First-principles data

## MnP-type PdGe (Pnma)
DFT-LDA results
magnetic moment per atom: 0.00 Bohr magnetons per atom

## InCuY (P-62m)
r2SCAN+rVV10 results
magnetic moment per atom: 0.00 Bohr magnetons per atom

## PtGe32Si31 (P-43m)
r2SCAN meta-GGA results
magnetic moment per atom: 0.00 Bohr magnetons per atom

## OsReTi2 (Fm-3m)
r2SCAN+rVV10 results
magnetic moment per atom: 0.00 Bohr magnetons per atom

## Ga4MgLa (P6/mmm)
r2SCAN+rVV10 results
magnetic moment per atom: 0.00 Bohr magnetons per atom

## GdSb2O4I (P21/c)
r2SCAN meta-GGA results
remark: the magnetic order is undecided
magnetic moment per atom: 0.00 Bohr magnetons per atom

## Pd15InB8 (Cm)
r2SCAN meta-GGA results
magnetic moment per atom: 0.00 Bohr magnetons per atom

## HfFe8Se15 (P1)
r2SCAN meta-GGA results
magnetic moment per atom: 0.00 Bohr magnetons per atom

## Co3La2 (Cmce)
r2SCAN meta-GGA results
magnetic moment per atom: 0.00 Bohr magnetons per atom

## Ga2Sr (P6/mmm)
r2SCAN+rVV10 results
magnetic moment per atom: 0.00 Bohr magnetons per atom

## AuAg2Br6 (P-1)
r2SCAN meta-GGA results
magnetic moment per atom: 0.00 Bohr magnetons per atom

## CuYSi (P6_3/mmc)
DFT (PBEsol) results
magnetic moment per atom: 0.00 Bohr magnetons per atom